DFT results

LiTaS₂ in R3m, temperature: 300 by r2SCAN → r2SCAN BTE 4ph share of heat-carrying phonon scattering at T = 300 K 7 %, thermal-conductivity-weighted median phonon mean free path at 300 K from r2SCAN BTE calculations 40.2 nm
tetragonal TlSe, temperature: 300 by r2SCAN+rVV10 → r2SCAN BTE 4ph share of heat-carrying phonon scattering at T = 300 K 33 %, thermal-conductivity-weighted median phonon mean free path at 300 K from r2SCAN BTE calculations 3.7 nm
Na₃TaO₄ in P2/c, temperature: 300 by r2SCAN → r2SCAN BTE 4ph share of heat-carrying phonon scattering at T = 300 K 12 %, thermal-conductivity-weighted median phonon mean free path at 300 K from r2SCAN BTE calculations 20.9 nm
half-Heusler HfIrSb, temperature: 300 by r2SCAN → r2SCAN BTE 4ph share of heat-carrying phonon scattering at T = 300 K 7 %, thermal-conductivity-weighted median phonon mean free path at 300 K from r2SCAN BTE calculations 55.0 nm
BePd2S3 in I-4m2, temperature: 300 by r2SCAN → r2SCAN BTE 4ph share of heat-carrying phonon scattering at T = 300 K 9 %, thermal-conductivity-weighted median phonon mean free path at 300 K from r2SCAN BTE calculations 168.9 nm
CeHgN₂ in R-3m, temperature: 300 by r2SCAN → r2SCAN BTE 4ph share of heat-carrying phonon scattering at T = 300 K 10 %, thermal-conductivity-weighted median phonon mean free path at 300 K from r2SCAN BTE calculations 93.9 nm
YAB (YAl₃(BO₃)₄) in R32, temperature: 300 by r2SCAN → r2SCAN BTE 4ph share of heat-carrying phonon scattering at T = 300 K 8 %, thermal-conductivity-weighted median phonon mean free path at 300 K from r2SCAN BTE calculations 18.6 nm
Na₅LaW₄O₁₆ in I4₁/a, temperature: 300 by r2SCAN → r2SCAN BTE 4ph share of heat-carrying phonon scattering at T = 300 K 20 %, thermal-conductivity-weighted median phonon mean free path at 300 K from r2SCAN BTE calculations 4.4 nm
AlRhO₃ in P6₃/mmc, temperature: 300, grain: 20 by r2SCAN → r2SCAN BTE 4ph share of heat-carrying phonon scattering at T = 300 K 2 %, thermal-conductivity-weighted median phonon mean free path at 300 K from r2SCAN BTE calculations 107.8 nm
CsI₂Br in Pnma, temperature: 300 by r2SCAN+rVV10 → r2SCAN BTE 4ph share of heat-carrying phonon scattering at T = 300 K 12 %, thermal-conductivity-weighted median phonon mean free path at 300 K from r2SCAN BTE calculations 6.6 nm
BaZr(BO3)2 in R-3, temperature: 300 by r2SCAN → r2SCAN BTE 4ph share of heat-carrying phonon scattering at T = 300 K 28 %
Sr₂SnSe₄ in Ama2, temperature: 300 by r2SCAN+rVV10 → r2SCAN BTE 4ph share of heat-carrying phonon scattering at T = 300 K 17 %, thermal-conductivity-weighted median phonon mean free path at 300 K from r2SCAN BTE calculations 7.1 nm